## Ti-Ir-Zn compound Ti3Ir2Zn3 (No. 189), (10-10) surface, slab thickness = 18.1 Å
HSE06 results
remark: doubtful: it includes the strain energy of another functional's geometry
surface energy γ: 2.39 J m-2